First-principles data

Task: estimate the r²SCAN result for Ti₃Ni₂Ir₂ (C2/m, no. 12).
Answer: DOS at E_F with SOC 0.65 per eV per atom and spin-orbit-corrected cohesive energy E_coh 5.76 eV atom⁻¹

Task: estimate the r²SCAN result for Sc₃NbMn₈ (P1, no. 1).
Answer: volume dependence of the magnetic moment, ∂ln m/∂ln V 1.16 and K 67.3 GPa

Task: estimate the r²SCAN result for Zr₃MoRh₂ (P3̄m1, no. 164).
Answer: 4d-projected electron count per Zr site in the occupied bands 2.9, mean energy of the filled zirconium 4d states measured from the Fermi level -2.54 eV, 4d-projected electron count per Mo site in the occupied bands 5.6, mean energy of the filled molybdenum 4d states measured from the Fermi level -1.61 eV, 4d-projected electron count per Rh site in the occupied bands 8.3 and mean energy of the filled rhodium 4d states measured from the Fermi level -3.23 eV

Task: estimate the r²SCAN result for Ca₄Ni₄Ge₃ (Cmcm, no. 63).
Answer: 3d-projected electron count per Ni site in the occupied bands 9.0, mean energy of the filled nickel 3d states measured from the Fermi level -1.86 eV, 4s-projected electron count per Ge site in the occupied bands 1.6, mean energy of the filled germanium 4s states measured from the Fermi level -8.90 eV, 4p-projected electron count per Ge site in the occupied bands 3.8 and mean energy of the filled germanium 4p states measured from the Fermi level -2.78 eV

Task: estimate the r2SCAN+rVV10 result for Li3ScPu2Te6 (C2/m).
Answer: Sc–Te nearest-neighbor distance 2.96 angstrom, Li–Te nearest-neighbor distance 2.98 angstrom and Pu–Te nearest-neighbor distance 3.11 angstrom

Task: estimate the r2SCAN+rVV10 result for Li₄Y₃UTe₈ (R3̄m, no. 166).
Answer: mean Bader effective charge Q_B of Li 0.91 e, mean Bader effective charge Q_B of Y 1.86 e, mean Bader effective charge Q_B of U 1.69 e and mean Bader effective charge Q_B of Te -1.36 e

Q: What does r2SCAN+U+rVV10 give for TlMnGe₂Br₈ (P1̄, no. 2)?
A: The zz component of the Tl electric-field-gradient tensor in its principal axis system is 7.01 ×10²¹ V/m², the EFG asymmetry parameter η at the Tl site is 0.78, the zz component of the Mn electric-field-gradient tensor in its principal axis system is 1.70 ×10²¹ V/m², the EFG asymmetry parameter η at the Mn site is 0.97, the absolute value of eQV_zz/h at the manganese nucleus is 13.6 MHz and the max. NQR freq. (Mn) is 3.62 MHz.

Task: estimate the r²SCAN result for CaYON (P4/mmm, no. 123).
Answer: electron DOS mass m_de 0.41 m₀, CB effective density of states at room temperature 6.6e+18 cm^-3, energy separation to the next conduction band 2.64 eV, hole eff. mass 0.42 m₀, hole density-of-states effective mass 1.0 m₀ and effective density of states for holes at room temperature 2.5e+19 cm^-3